First-principles data

| Compound | Symmetry | Method | Excess of the least direct gap over the band gap by DD-r2SCANH [eV] |
|---|---|---|---|
| rhombohedral silver protactinium fluoride AgPaF$_{6}$ | R$\bar{3}$m, #166 | DD-r2SCANH with spin-orbit coupling | 0.02 |
| BaSrPtH6 | Aea2 | DD-r2SCANH with spin-orbit coupling | 0.02 |
| KAsSeS | Cm | DD-r2SCANH with spin-orbit coupling | 0.20 |
| HfB2O5 | P4/nbm | DD-r2SCANH with spin-orbit coupling | 0.00 |
| RbCuHfS3 | Cmcm | DD-r2SCANH with spin-orbit coupling | 0.01 |
| tetragonal potassium mercury chloride KHgCl$_{3}$ | P4/mmm, #123 | DD-r2SCANH with spin-orbit coupling | 1.46 |
| orthorhombic BiOI | Cmcm, #63 | DD-r2SCANH with spin-orbit coupling | 0.26 |
| rhombohedral rubidium yttrium sulfide RbYS$_{2}$ | R$\bar{3}$m, #166 | DD-r2SCANH with spin-orbit coupling | 0.75 |